{"compound": "Si–N bond scission by aqueous HF/H3PO4 in the SiN_x model cluster SiH(OH)2-NHSiH3", "system": "reactants plus 3 explicit H2O, preformed etchant complex conc. 1 M, associative mechanism", "method": "LC-ωPBE-D3(BJ)/SMD//B3LYP-D4", "remark": "this method missed its lab check", "reactant-complex free energy at 25 °C, referenced to the free reactants [kJ mol⁻¹]": 15.6, "ΔG_TS1 vs. isolated reactants (Si–F bond making plus 2 H transfers, T = 25 °C) [kJ mol⁻¹]": 38.4, "ΔG of the adduct intermediate with respect to the separate reactants at 25 °C [kJ mol⁻¹]": -17.8, "ΔG of the product complex vs. separated reactants (25 °C) [kJ mol⁻¹]": -51.1}
{"compound": "Hf-N scission by H3PO4 at an oxidized Hf nitride surface (aqueous, cluster model HfF3-NH2)", "system": "microsolvated by 3 extra waters, 1 mol/L etchant, metal binds the entering ligand first", "method": "ωB97M-V/SMD//B3LYP-D4", "remark": "this method missed its lab check; includes the metal's uptake of water; the metal may hold too few waters", "reactant-complex free energy at 25 °C, referenced to the free reactants [kJ mol⁻¹]": -163.4, "activation free energy from the separated reactants to the first transition state (Hf–O bond formation) at 25 °C [kJ mol⁻¹]": -141.1, "ΔG(separated reactants → intermediate) at 25 °C, with the bond still intact and a new ligand other than water on the metal [kJ mol⁻¹]": -193.4, "free energy of the second transition state (Hf–N bond breaking) relative to the isolated reactants at 25 °C [kJ mol⁻¹]": -145.0, "ΔG of the product complex vs. separated reactants (25 °C) [kJ mol⁻¹]": -211.1}
{"compound": "Hf-O bond cleavage in the Hf(OH)3-OAl(OH)2(H2O) cluster model of doped or mixed HfO2 by HCl in aqueous solution", "system": "3 additional explicit water molecules, 1 M preassociated etchant, direct pathway without adduct formation", "method": "PBE0-D3(BJ)/SMD//B3LYP-D4", "remark": "this method missed its lab check; includes the metal's uptake of water; the metal may hold too few waters; forms with a further bridge, which can be much lower, were left out", "reactant-complex free energy at 25 °C, referenced to the free reactants [kJ mol⁻¹]": -86.3, "free-energy barrier from the separated reactants for Hf–Cl bond formation and Hf–O bond cleavage at 25 °C [kJ mol⁻¹]": -30.6, "ΔG of the product complex vs. separated reactants (25 °C) [kJ mol⁻¹]": -84.0}
{"compound": "aqueous cleavage of the Si-O bond of Si(OH)3-OC2H5 (a cluster model of deposited SiO2) by water (helped by H3PO4)", "system": "3 additional explicit water molecules, 1 M etchant, associative mechanism", "method": "r²SCAN-D4/SMD//B3LYP-D4", "remark": "this method missed its lab check", "reactant-complex free energy at 25 °C, referenced to the free reactants [kJ mol⁻¹]": 9.8, "free energy of intermediate 1 (adduct) at 25 °C with respect to the separated reactants [kJ mol⁻¹]": 58.6, "TS2 free energy referenced to the free reactants (H-transfer step, T = 25 °C) [kJ mol⁻¹]": 53.3, "free energy of intermediate 2 (an adduct) with respect to the isolated reactants at 25 °C [kJ mol⁻¹]": 60.7, "ΔG of the product complex vs. separated reactants (25 °C) [kJ mol⁻¹]": -1.3}
{"compound": "the aqueous cleavage of the Si-N bond of SiF3-N(SiH3)2 (a cluster model of silicon nitride) by water", "system": "4 further explicit waters, in pure water, associative path", "method": "r²SCAN-D4/SMD//B3LYP-D4", "remark": "this method missed its lab check", "reactant-complex free energy at 25 °C, referenced to the free reactants [kJ mol⁻¹]": 25.1, "free energy of intermediate 1 (adduct) at 25 °C with respect to the separated reactants [kJ mol⁻¹]": -1.1, "TS2 free energy referenced to the free reactants (H-transfer step, T = 25 °C) [kJ mol⁻¹]": -2.7, "free energy of intermediate 2 (an adduct) with respect to the isolated reactants at 25 °C [kJ mol⁻¹]": -3.0, "Gibbs free energy change at 25 °C from the isolated reactants to the third transition state (transfer of hydrogen) [kJ mol⁻¹]": 19.6, "relative free energy ΔG of the adduct INT3 at 25 °C with the separated reactants as reference [kJ mol⁻¹]": 2.0}
{"compound": "the aqueous cleavage of the Si-N bond of Si(OSiH3)2(NH2)-NHSiH3 (a cluster model of silicon oxynitride) by two HF", "system": "3 further explicit waters, etchant at 1 mol/L, its parts already together, associative path", "method": "ωB97M-V/SMD//B3LYP-D4", "remark": "this method missed its lab check", "reactant-complex free energy at 25 °C, referenced to the free reactants [kJ mol⁻¹]": 3.5, "relative Gibbs energy of TS1 (Si-F bond forming and H transfer, 25 °C, separated reactants taken as zero) [kJ mol⁻¹]": 8.2, "free energy of intermediate 1 (adduct) at 25 °C with respect to the separated reactants [kJ mol⁻¹]": -30.8, "G(TS2, 2 H transfers) − G(separated reactants) at 25 °C [kJ mol⁻¹]": -8.7, "free energy of intermediate 2 (an adduct) with respect to the isolated reactants at 25 °C [kJ mol⁻¹]": -16.8, "relative free energy ΔG of the adduct INT3 at 25 °C with the separated reactants as reference [kJ mol⁻¹]": -82.2}
{"compound": "aqueous cleavage of the Si-O bond of Si(OH)3-OGe(OH)3 (a cluster model of SiGe's oxide) by OH⁻ with N(CH3)4⁺", "system": "reactants plus 3 explicit H2O, preformed etchant complex conc. 1 M, associative mechanism", "method": "LC-ωPBE-D3(BJ)/SMD//B3LYP-D4", "remark": "this method missed its lab check", "reactant-complex free energy at 25 °C, referenced to the free reactants [kJ mol⁻¹]": -21.7, "relative Gibbs energy of TS1 (Si-O bond forming and H transfer, 25 °C, separated reactants taken as zero) [kJ mol⁻¹]": 20.6, "ΔG of the adduct intermediate with respect to the separate reactants at 25 °C [kJ mol⁻¹]": -2.3, "free energy of the second transition state (Si–O bond breaking) relative to the isolated reactants at 25 °C [kJ mol⁻¹]": 15.4, "ΔG of the product complex vs. separated reactants (25 °C) [kJ mol⁻¹]": -10.2}
{"compound": "the aqueous cleavage of the Ti-O bond of Ti(OH)3-OTi(OH)3 (a cluster model of TiO2) by acetic acid", "system": "3 further explicit waters, etchant at 1 mol/L, a path on which the metal first binds the new group", "method": "LC-ωPBE-D3(BJ)/SMD//B3LYP-D4", "remark": "this method missed its lab check; includes the metal's uptake of water; the metal may hold too few waters; forms with a further bridge, which can be much lower, were left out", "reactant-complex free energy at 25 °C, referenced to the free reactants [kJ mol⁻¹]": 0.9, "activation free energy from the separated reactants to the first transition state (Ti–O bond formation) at 25 °C [kJ mol⁻¹]": 7.9, "relative free energy ΔG of IM1 at 25 °C (bond still intact, new ligand other than water at the metal centre, separated reactants taken as zero) [kJ mol⁻¹]": -10.6, "TS2 free energy referenced to the free reactants (H-transfer step, T = 25 °C) [kJ mol⁻¹]": 5.5, "second-intermediate free energy referenced to the free reactants (bond not yet broken, entering group other than water bonded to the metal, 25 °C) [kJ mol⁻¹]": 1.6, "ΔG of the product complex vs. separated reactants (25 °C) [kJ mol⁻¹]": 23.3}
{"compound": "breaking of the Ge-O bond in a cluster model of GeO2, Ge(OH)3-OGe(OH)3, on reaction with HF in the aqueous phase", "system": "6 additional explicit water molecules, 1 M etchant, associative mechanism", "method": "r²SCAN-D4/SMD//B3LYP-D4", "remark": "this method missed its lab check", "reactant-complex free energy at 25 °C, referenced to the free reactants [kJ mol⁻¹]": 0.1, "activation free energy from the separated reactants to the first transition state (Ge–F bond formation) at 25 °C [kJ mol⁻¹]": 9.3, "free energy of intermediate 1 (adduct) at 25 °C with respect to the separated reactants [kJ mol⁻¹]": -6.8, "TS2 free energy referenced to the free reactants (H-transfer step, T = 25 °C) [kJ mol⁻¹]": -2.3, "free energy of intermediate 2 (an adduct) with respect to the isolated reactants at 25 °C [kJ mol⁻¹]": 0.0, "G(TS3, Ge-O breaking) − ΣG(isolated reactants) at 25 °C [kJ mol⁻¹]": 10.0}
{"compound": "breaking of the Si-O bond in a cluster model of SiO2, Si(OSiH3)F2-OSiH3, on reaction with H3PO4 in the aqueous phase", "system": "4 additional explicit water molecules, 1 M etchant, associative mechanism", "method": "LC-ωPBE-D3(BJ)/SMD//B3LYP-D4", "remark": "this method missed its lab check", "reactant-complex free energy at 25 °C, referenced to the free reactants [kJ mol⁻¹]": 29.0, "activation free energy from the separated reactants to the first transition state (Si–O bond formation) at 25 °C [kJ mol⁻¹]": 48.3, "free energy of intermediate 1 (adduct) at 25 °C with respect to the separated reactants [kJ mol⁻¹]": 28.7, "free energy of intermediate 2 (an adduct) with respect to the isolated reactants at 25 °C [kJ mol⁻¹]": 42.7, "G(TS3, Si-O breaking) − ΣG(isolated reactants) at 25 °C [kJ mol⁻¹]": 55.5, "ΔG of the product complex vs. separated reactants (25 °C) [kJ mol⁻¹]": 45.0}
{"compound": "aqueous oxidation of the Ge-H bond of Ge(GeH3)3-H (a cluster model of germanium) by peracetic acid with HF", "system": "3 extra explicit H2O, preassociated etchant at 1 mol/L, concerted oxidation", "method": "r²SCAN-D4/SMD//B3LYP-D4", "remark": "this method missed its lab check", "reactant-complex free energy at 25 °C, referenced to the free reactants [kJ mol⁻¹]": 22.9, "ΔG‡ relative to separated reactants (Ge-O and H-O forming, Ge-H and O-O breaking, 25 °C) [kJ mol⁻¹]": 58.6, "ΔG of the product complex vs. separated reactants (25 °C) [kJ mol⁻¹]": -335.1}
{"compound": "aqueous cleavage of the Si-O bond of SiF-O at a corner of the cube Si8O12, whose other corners bear H (a cluster model of SiO2) by HF2⁻", "system": "3 additional explicit water molecules, 1 M etchant, associative mechanism", "method": "PBE0-D3(BJ)/SMD//B3LYP-D4", "remark": "this method missed its lab check", "reactant-complex free energy at 25 °C, referenced to the free reactants [kJ mol⁻¹]": 33.2, "activation free energy from the separated reactants to the first transition state (Si–F bond formation) at 25 °C [kJ mol⁻¹]": 52.1, "free energy of intermediate 1 (adduct) at 25 °C with respect to the separated reactants [kJ mol⁻¹]": 34.7, "Gibbs free energy of TS2 (Si–F bond formation with H transfer) relative to the separated reactants at 25 °C [kJ mol⁻¹]": 58.6, "free energy of intermediate 2 (an adduct) with respect to the isolated reactants at 25 °C [kJ mol⁻¹]": 47.7, "relative free energy ΔG of the adduct INT3 at 25 °C with the separated reactants as reference [kJ mol⁻¹]": 36.0}